| compound | system | method | remark | result |
|---|---|---|---|---|
| an adlayer of atomic Ta on Si-terminated TaSi2(10-12) | 1.53 nm² cell | rev-vdW-DF2 | not checked against measurements | adlayer formation energy per adsorbate at 0.7/nm², with bulk Ta as the reference state 0.92 eV |
| (CH3)3CN adsorbate layer on the mixed Mo–Si termination of tetragonal MoSi2(110) | 1.25 nm² cell | r2SCAN+rVV10//rev-vdW-DF2 | not checked against measurements; a forced packing, past saturation | mean formation energy per adsorbate at 4.0 per nm², referenced to CH4(g), NH3(g) and H2(g) 2.63 eV |
| adsorbed CH3O on the (111) surface of platinum | 1.29 nm² cell | rev-vdW-DF2 | - | mean formation energy per adsorbate at 9.3 per nm², referenced to CH4(g), H2O(g) and H2(g) 1.79 eV; mean formation energy per adsorbate at 10.1 per nm², referenced to CH4(g), H2O(g) and H2(g) 1.91 eV; mean formation energy per adsorbate at 10.9 per nm², referenced to CH4(g), H2O(g) and H2(g) 2.08 eV |
| an adlayer of atomic Co on Co(0001) | 0.85 nm² cell | r2SCAN+rVV10//rev-vdW-DF2 | not checked against measurements; lies above a mixture of thinner and denser layers in rev-vdW-DF2 | adlayer formation energy per adsorbate at 4.7/nm², with bulk Co as the reference state 0.72 eV; adlayer formation energy per adsorbate at 7.1/nm², with bulk Co as the reference state 0.61 eV |
| NH2/NiAl(110), Al/Ni-terminated surface | 0.94 nm² cell | r2SCAN+rVV10//rev-vdW-DF2 | not checked against measurements; the surface itself rearranges | integral formation energy per adsorbate at 10.7 nm⁻², NH3(g)/H2(g) references -0.38 eV; integral formation energy per adsorbate at 12.8 nm⁻², NH3(g)/H2(g) references -0.23 eV |
| an adlayer of atomic Ti on Si-terminated TiSi(210) (axes b < c < a) | 0.97 nm² cell | optB88-vdW//rev-vdW-DF2 | not checked against measurements | adlayer formation energy per adsorbate at 1.0/nm², with bulk Ti as the reference state 1.12 eV; adlayer formation energy per adsorbate at 16.4/nm², with bulk Ti as the reference state 0.26 eV |
| SiH/δ-Ni2Si(100), Ni-terminated surface (lattice constants c > a > b) | 1.05 nm² cell | optB88-vdW//rev-vdW-DF2 | not checked against measurements | integral formation energy per adsorbate at 1.0 nm⁻², SiH4(g)/H2(g) references -0.76 eV; integral formation energy per adsorbate at 7.6 nm⁻², SiH4(g)/H2(g) references -0.85 eV; integral formation energy per adsorbate at 9.6 nm⁻², SiH4(g)/H2(g) references -0.77 eV; integral formation energy per adsorbate at 11.5 nm⁻², SiH4(g)/H2(g) references -0.67 eV |
| CH/CoAl(110), Al/Co-terminated surface | 0.91 nm² cell | rev-vdW-DF2 | not checked against measurements | integral formation energy per adsorbate at 1.1 nm⁻², CH4(g)/H2(g) references 0.88 eV; integral formation energy per adsorbate at 4.4 nm⁻², CH4(g)/H2(g) references 0.88 eV; integral formation energy per adsorbate at 9.9 nm⁻², CH4(g)/H2(g) references 1.37 eV |